DFT results

a-In–Ga–Zn–O with cation ratio In:Ga:Zn = 1:1:4, Zn atom (bonded to 4 O; 2.61 Å from the defect) at interstitial H (charge -1; as H on metal; nearest metals Ga at 1.6 Å, Zn at 2.6 Å, Zn at 2.9 Å, Zn at 3.0 Å and Zn at 3.0 Å) by r²SCAN (remark: such values missed their lab check; a learned potential made the glass; usually not the lowest form at this charge) -> ⁶⁷Zn quadrupolar coupling constant C_Q -23.4 MHz, asymmetry ηQ of the quadrupole coupling tensor 0.33
amorphous In-Ga-Zn oxide (In:Ga:Zn = 1:1:2), Zn atom (bonded to 4 O; 3.18 Å from the defect) at interstitial H (charge +1; as a hydroxyl; nearest metals Zn at 2.6 Å, In at 2.6 Å, In at 2.8 Å, Zn at 2.8 Å and Ga at 3.0 Å) by r²SCAN (remark: such values missed their lab check; a learned potential made the glass) -> ⁶⁷Zn quadrupolar coupling constant C_Q 27.0 MHz, asymmetry ηQ of the quadrupole coupling tensor 0.55
amorphous InGaZnO₄ (a-InGaZnO₄), Zn atom (neighbours O at 1.96, 1.96 and 1.99 Å; H at 1.60 Å; nearest metal Ga at 2.91 Å; 1.6 Å from the defect) at an O vacancy holding two H (charge 0; as two H on metals; the missing O was bonded to 3 In and 1 Zn; nearest metals Zn at 1.9 Å, In at 2.2 Å, In at 2.2 Å, In at 2.3 Å and Zn at 3.0 Å) by HSE06 on r²SCAN geometries (remark: such values missed their lab check; a learned potential made the glass) -> ⁶⁷Zn quadrupolar coupling constant C_Q -12.9 MHz, asymmetry ηQ of the quadrupole coupling tensor 0.60
amorphous Ga-Zn-O with Ga:Zn = 1:5, Zn atom (bonded to 4 O at 1.89 to 2.06 Å), quenched sample no. 1, free of defects by HSE06 on r²SCAN geometries (remark: such values missed their lab check; a learned potential made the glass) -> ⁶⁷Zn quadrupolar coupling constant C_Q -28.2 MHz
amorphous In-Zn oxide (In:Zn = 1:5), Zn atom (bonded to 5 O; 2.67 Å from the defect) at interstitial H (charge +1; as a hydroxyl; nearest metals Zn at 2.4 Å, Zn at 2.5 Å, Zn at 2.6 Å, Zn at 2.6 Å and Zn at 2.7 Å) by LAK on r²SCAN geometries (remark: such values missed their lab check; a learned potential made the glass; includes a lasting rearrangement of the glass) -> ⁶⁷Zn quadrupolar coupling constant C_Q 13.7 MHz
amorphous In-Zn-O with In:Zn = 1:3, Zn atom (bonded to 4 O; 3.64 Å from the defect) at an O vacancy holding two H (charge 0; as two H on metals; the missing O was bonded to 1 In and 3 Zn; nearest metals Zn at 1.9 Å, Zn at 2.1 Å, Zn at 2.2 Å, In at 2.3 Å and Zn at 3.0 Å) by HSE06 on r²SCAN geometries (remark: such values missed their lab check; a learned potential made the glass; the sign means little, as η is near 1) -> ⁶⁷Zn quadrupolar coupling constant C_Q -18.1 MHz
amorphous In-Zn oxide (In:Zn = 1:2), Zn atom (bonded to 4 O at 1.92 to 2.05 Å), defect-free, quenched sample 1 by r²SCAN with semicore states (remark: such values missed their lab check; a learned potential made the glass) -> ⁶⁷Zn quadrupolar coupling constant C_Q 20.1 MHz
amorphous Ga-Zn oxide (Ga:Zn = 5:1), Zn atom (bonded to 4 O at 1.92 to 2.08 Å) (the higher in coupling of 2 such), defect-free, quenched sample 2 by r²SCAN (remark: such values missed their lab check; a learned potential made the glass) -> ⁶⁷Zn quadrupolar coupling constant C_Q 21.6 MHz, asymmetry ηQ of the quadrupole coupling tensor 0.89
amorphous In-Zn-O with In:Zn = 1:1, Zn atom (bonded to 4 O; 2.97 Å from the defect) at an O vacancy (charge +2; the missing O was bonded to 4 In; nearest metals In at 2.1 Å, In at 2.3 Å, In at 2.3 Å, In at 2.6 Å and Zn at 3.0 Å) by LAK on r²SCAN geometries (remark: such values missed their lab check; a learned potential made the glass) -> ⁶⁷Zn quadrupolar coupling constant C_Q -13.0 MHz
amorphous In-Ga-Zn oxide (In:Ga:Zn = 2:1:2), Zn atom (bonded to 4 O; 3.70 Å from the defect) at interstitial H (charge -1; as a hydroxyl; nearest metals Ga at 2.3 Å, In at 2.4 Å, Zn at 2.7 Å, In at 2.7 Å and Zn at 2.8 Å) by HSE06 on r²SCAN geometries (remark: such values missed their lab check; a learned potential made the glass; it may ionize in a larger cell; metals trap two of the electrons, and in HSE06 such forms are almost never as stable as charge +1) -> ⁶⁷Zn quadrupolar coupling constant C_Q 29.4 MHz
amorphous In-Ga-Zn oxide (In:Ga:Zn = 1:3:6), Zn atom (bonded to 4 O; 3.62 Å from the defect) at an O vacancy (charge +2; the missing O was bonded to 1 In and 2 Zn; nearest metals In at 2.3 Å, Zn at 2.6 Å, Zn at 2.9 Å, Zn at 2.9 Å and Zn at 3.1 Å) by LAK on r²SCAN geometries (remark: such values missed their lab check; a learned potential made the glass) -> ⁶⁷Zn quadrupolar coupling constant C_Q 25.9 MHz
a-In–Ga–Zn–O with cation ratio In:Ga:Zn = 3:1:2, Zn atom (bonded to 4 O; 3.95 Å from the defect) at an O vacancy holding one H (charge +1; as H on metal; the missing O was bonded to 1 In, 1 Ga and 2 Zn; nearest metals Zn at 2.0 Å, Zn at 2.0 Å, In at 2.5 Å, Ga at 2.9 Å and Ga at 3.2 Å) by HSE06 on r²SCAN geometries (remark: such values missed their lab check; a learned potential made the glass) -> ⁶⁷Zn quadrupolar coupling constant C_Q 27.4 MHz
amorphous In-Zn-O with In:Zn = 2:1, Zn atom (bonded to 4 O; 2.76 Å from the defect) (the higher in coupling of 2 such) at an O vacancy holding two H (charge +2; as one H on metal and a hydroxyl; the missing O was bonded to 2 In and 2 Zn; nearest metals In at 2.0 Å, Zn at 2.1 Å, In at 2.7 Å, Zn at 3.3 Å and Zn at 3.4 Å) by LAK on r²SCAN geometries (remark: such values missed their lab check; a learned potential made the glass) -> ⁶⁷Zn quadrupolar coupling constant C_Q 21.9 MHz
a-In–Ga–Zn–O with cation ratio In:Ga:Zn = 1:3:2, Zn atom (bonded to 4 O at 1.89 to 2.07 Å), quenched sample no. 1, free of defects by r²SCAN with semicore states (remark: such values missed their lab check; a learned potential made the glass) -> ⁶⁷Zn quadrupolar coupling constant C_Q 22.3 MHz
a-In–Ga–Zn–O with cation ratio In:Ga:Zn = 5:1:6, Zn atom (bonded to 4 O; 3.98 Å from the defect) at interstitial H (charge +1; as a hydroxyl; nearest metals Zn at 2.5 Å, Zn at 2.6 Å, In at 2.7 Å, In at 3.0 Å and Zn at 3.3 Å) by r²SCAN (remark: such values missed their lab check; a learned potential made the glass) -> ⁶⁷Zn quadrupolar coupling constant C_Q -18.4 MHz, asymmetry ηQ of the quadrupole coupling tensor 0.84
a-In–Ga–Zn–O with cation ratio In:Ga:Zn = 2:2:1, Zn atom (bonded to 4 O at 1.91 to 1.96 Å), quenched sample no. 6, free of defects by r²SCAN (remark: such values missed their lab check; a learned potential made the glass; the sign means little, as η is near 1) -> ⁶⁷Zn quadrupolar coupling constant C_Q 5.9 MHz, asymmetry ηQ of the quadrupole coupling tensor 0.94
amorphous Ga-Zn oxide (Ga:Zn = 2:1), Zn atom (bonded to 4 O; 2.91 Å from the defect) at interstitial H (charge -1; as a hydroxyl; nearest metals Ga at 2.5 Å, Ga at 2.5 Å, Zn at 2.9 Å, Ga at 3.0 Å and Ga at 3.2 Å) by HSE06 on r²SCAN geometries (remark: such values missed their lab check; a learned potential made the glass; metals trap two of the electrons, and in HSE06 such forms are almost never as stable as charge +1; includes a lasting rearrangement of the glass) -> ⁶⁷Zn quadrupolar coupling constant C_Q -36.9 MHz
a-In–Ga–Zn–O with cation ratio In:Ga:Zn = 4:2:3, Zn atom (bonded to 5 O; to 4 O without the defect; 2.46 Å from the defect) at interstitial H (charge +1; as a hydroxyl; nearest metals Zn at 2.5 Å, Zn at 2.5 Å, In at 2.5 Å, Ga at 2.8 Å and Ga at 2.8 Å) by HSE06 on r²SCAN geometries (remark: such values missed their lab check; a learned potential made the glass) -> ⁶⁷Zn quadrupolar coupling constant C_Q -13.2 MHz